DFT results

compound, space group, system, functional, remark, result
CsAs2Se3, Pnma, "Cl on Se's site, site 4c at 0.09 0.25 0.59", r²SCAN+rVV10 with HSE06 band edges, -, zero phonon line (hole capture at charge 0) 1.16 eV; relaxation energy (hole capture at charge 0) 0.48 eV; mean phonon energy (hole capture at charge 0) 12 meV; lower bound on the Huang Rhys factor (hole capture at charge 0) 40.2; classical barrier to nonradiative capture (hole capture at charge 0) 0.24 eV; emission peak if radiative (hole capture at charge 0) 0.68 eV
alpha-AgI3O8, -, "Cl_O center, 4c position, (x, y, z) = (0.08, 0.25, 0.41), μi fixed by equilibrium with the crystal's decomposition products", r²SCAN with HSE06 band edges, -, formation energy with Fermi level in mid gap 2.12 eV
Rb2CuTaSe4, Fddd, Ti on Ta's site, DFT-HSE06, further charges may be stable, transition level above valence band (0/-1) 0.65 eV; transition level below conduction band (0/-1) 2.26 eV
Ti5RhSb2, I4/mcm, "(101) surface, ending in half a plane of TiRh over Ti", DFT-r2SCAN, -, moment within spheres of topmost atoms (Ti) 1.39 μB
monoclinic Zr4PSe5(0 0 1) slab, C2/m, "terminated by half a layer of Se, with Se and Zr beneath", DFT-r2SCAN, -, outer atoms move out from slab middle (Se) -0.05 Å
monoclinic Li4InAsO6, C2, V_In center, r²SCAN with HSE06 band edges, further charges may be stable, transition level above valence band (+2/+1) 1.14 eV; transition level below conduction band (+2/+1) 3.75 eV; transition level above valence band (-2/-3) 2.52 eV; transition level below conduction band (-2/-3) 2.38 eV
hexagonal Sm3MnAlS7(11-20) slab, P63, "terminated by half a layer of S, with S (out of SmS2), Sm, SmS (out of SmS2), half a layer of S and Sm beneath, from the bulk band edges", DFT-HSE06, 4f levels left out, ionization energy 6.5 eV
rhombohedral Y2ScInS6, R3, "Zr_Sc center, under the most favorable growth conditions for the defect", r²SCAN with HSE06 band edges, -, formation energy with Fermi level at valence band top (charge +1) -1.80 eV; formation energy with Fermi level at valence band top (charge 0) 0.71 eV